Computed values

Calculations on tetragonal ZrCdAl₂ (P4/mmm) with DFT-HSE06 yield a bulk modulus B of 102 GPa. With vdW-DF-cx, we obtain for monoclinic Hf₃S₃Se₂Te (Cm) (same cell size and shape as Mo₃S₃Se₂Te) a N(E) within ~0.2 eV of E_F of 0.422 states/eV per atom. With DFT-PBEsol, we obtain for hexagonal Mn₃Sn (P6₃/mmc) (+1.2% shear deformation between [0001] and [1-100]) a magnetization M of 1.25 μB/atom. With DFT-r2SCAN, we obtain for CaHfN2 (I41/amd) a theoretical direct band gap of 0.498 eV. With SCAN, we obtain for ZrHfSi (I4/mmm) a mean atomic volume of 18.9 Å³/atom. Calculations on Bi2Pb2O7 (Fd-3m) with optB88-vdW yield a mean atomic volume of 15.2 Å³/atom. With DFT-PBEsol, we obtain for orthorhombic Co₃Ni (Pmmn) a unit-cell edge length a of 3.967 Å, a b-axis lattice constant of 4.919 Å, a cell length c of 4.252 Å, a calculated density of 9.424 g/cc and a mean NN distance of 2.434 Å. With DFT (LDA), we obtain for C9H5N (P-1) a theoretical band gap of 2.81 eV. With AM05, we obtain for orthorhombic Co₂O (Pnnm) (same cell size and shape as Co₂N) a N(E) within ~0.4 eV of E_F of 1.209 states/eV per atom, a spin polarisation of the electronic states near the Fermi level of -52.05 % and a largest atomic spin magnetic moment of 1.821 μB. With PET-OMat-S (machine-learned potential), we obtain for orthorhombic CrAg₃Te₄ (Imm2) a mean atomic volume of 30.8 Å³/atom. With MACE-MPA-0 (machine-learned potential), we obtain for monoclinic NaBiTi₂O₆ (C2/m) a bulk modulus B of 74 GPa. With r2SCAN+rVV10, we obtain for orthorhombic La₄PtZn₂Pd (Pmm2) a theoretical band gap of 0.00 eV. With DFT-PBEsol, we obtain for trigonal ordered Mg₂Sn₀.₅Si₀.₅O₄ (P3m1) (-2% [1-100] uniaxial strain) an effective mass of electrons of 0.41 mₑ. Calculations on cubic MgScIr₄ (F-43m) with DFT-PBEsol yield a calculated density of 14.26 g/cc, a mean NN distance of 2.731 Å, a unit-cell edge length a of 7.309 Å and an average distance from the Sc site to its 16 nearest neighbors of 3.064 Å. Calculations on tetragonal Ti₂Au₂AlTl (P-4m2) with r2SCAN+rVV10 yield a reciprocal of the direction-averaged inverse hole effective mass of 0.927 mₑ. Calculations on HfNb2WO10 (P4) (at 10 GPa) with DFT-PBEsol yield a mean atomic volume of 12.0 Å³/atom. With DFT-PBEsol, we obtain for orthorhombic ordered Sc₄As₀.₅P₀.₅Bi₃ (Immm) (+0.5% isotropic strain within the (100) plane) a N(E) within ~0.4 eV of E_F of 0.294 states/eV per atom, an E(ε) − E(0) of 0.485 meV/atom and an average in-plane stress (tensile positive) of 0.606 GPa. Calculations on FeIrCuZn (F-43m) with PBEsol+SOC yield a magnetization M of 0.78 μB/atom. Calculations on tetragonal Mn₂CoInN (P4/mmm) with SCAN yield a N(E) within ~0.2 eV of E_F of 0.493 states/eV per atom, a spin polarisation of the electronic states near the Fermi level of -44.76 % and a largest atomic spin magnetic moment of 3.363 μB. With DFT-r2SCAN, we obtain for orthorhombic Ba₂AuN (Cmcm) (+1% isotropic strain within the (001) plane) a mean atomic volume of 27.7 Å³/atom. With DFT-HSE06, we obtain for monoclinic BaAs₃ (P2₁/c) (same cell size and shape as BaP₃) an energy at which optical absorption first reaches 10 per micrometre of 1.869 eV, a spectral reflectance at 589 nm of 40.54 %, an optical constant n at 589 nm of 4.308, an imaginary refractive index (589 nm) of 0.897, an optical constant n at 193 nm of 2.045 and an imaginary refractive index (193 nm) of 2.517. With DFT-HSE06, we obtain for trigonal Pb₃Hg₅S₈ (P3m1) a theoretical direct band gap of 0.917 eV. Calculations on CsCoBr3 (P63/mmc) with DFT-HSE06 yield a largest atomic spin magnetic moment of 2.653 μB. Calculations on L21-TiNi₂Al with DFT (LDA) yield a mean atomic volume of 12.0 Å³/atom.